Experimentally, WN (phase not stated) has a work function of 5 eV (capacitor top electrode material).
Task: estimate the PBEsol result for the (10-10) surface of WN (space group P63/mmc) (4.9 Å film).
Answer: work function 4.87 eV

In the lab, Ag (fcc, Fm-3m) shows a work function of 4.3 eV.
Q: What does PBEsol give for a (10-10) slab of 4H-Ag (7.4 Å thick film)?
A: The work function is 4.48 eV.